First-principles data

Zr5ZnSn3 in P63/mcm, (10-10) surface
functional: r2SCAN
specific surface energy: 1.4 J m-2

La4Cu in I4/m, (121) surface
functional: PBEsol
specific surface energy: 0.9 J m-2

(0001) trigonal tantalum nitride Ta2N surface in P-3m1, trigonal
functional: r2SCAN
specific surface energy: 2.4 J m-2

(011) triclinic strontium titanium oxide Sr5Ti5O13 surface in P-1, triclinic
functional: r2SCAN
specific surface energy: 1.1 J m-2

(11-20) wurtzite LiBr surface
functional: r2SCAN
specific surface energy: 0.2 J m-2

Li4IrO5 in I4/m, (110) surface
functional: r2SCAN
specific surface energy: 0.6 J m-2

(201) pyrite-type MgTe2 surface in Pa-3, cubic
functional: r²SCAN+rVV10
specific surface energy: 0.6 J m-2

(100) tetragonal Ga4SnSb2Te surface in I-4, tetragonal
functional: r²SCAN+rVV10
specific surface energy: 0.8 J m-2

(110) cubic cesium protactinium oxide CsPaO3 surface in Pm-3m, cubic
functional: r2SCAN
specific surface energy: 0.9 J m-2

CsBiMnCl6 in P312, (10-11) surface
functional: r²SCAN+U+rVV10
specific surface energy: 0.2 J m-2

(110) tetragonal copper beryllium gallium telluride CuBe2GaTe4 surface in I-4, tetragonal
functional: r²SCAN+rVV10
remark: may be polar
specific surface energy: 0.6 J m-2

(011) orthorhombic magnesium iridium phosphide Mg3Ir2P2 surface in Cmcm, orthorhombic
functional: r2SCAN
specific surface energy: 1.3 J m-2

(11-28) hexagonal strontium gallium germanide SrGaGe surface in P6_3/mmc, hexagonal
functional: r2SCAN
specific surface energy: 0.7 J m-2

(110) orthorhombic radium yttrium indium oxide RaYInO4 surface in Pca2_1, orthorhombic
functional: r2SCAN
remark: perhaps lowered by a distortion
specific surface energy: 0.9 J m-2

(210) orthorhombic MgGeN2 surface
functional: r2SCAN
remark: may be polar
specific surface energy: 2.0 J m-2

vysotskite (PdS), (110) face
functional: r2SCAN
specific surface energy: 1.0 J m-2

(101) tetragonal titanium antimonide TiSb2 surface in I4/mcm, tetragonal
functional: r2SCAN
specific surface energy: 0.9 J m-2

(001) monoclinic NdCd4O(BO3)3 surface in Cm, monoclinic
functional: r2SCAN
specific surface energy: 0.9 J m-2

(101) tetragonal Cd2SiTe4 surface in I-4, tetragonal
functional: r²SCAN+rVV10
remark: may be polar
specific surface energy: 0.6 J m-2

MgZn3Se4 in I-42m, (110) surface
functional: r2SCAN
specific surface energy: 0.5 J m-2

Heusler Co2TiAl in Fm-3m, (111) surface
functional: r2SCAN
specific surface energy: 2.9 J m-2

(112) monoclinic Na-Cd compound Na7Cd5 surface in C2/m, monoclinic
functional: r²SCAN+rVV10
specific surface energy: 0.5 J m-2

Ag2ZnGeSe2S2 in Pmn21, (120) surface
functional: r2SCAN
specific surface energy: 0.2 J m-2

(211) tetragonal calcium palladium phosphide CaPd4P2 surface in P4_2/mnm, tetragonal
functional: r2SCAN
specific surface energy: 1.1 J m-2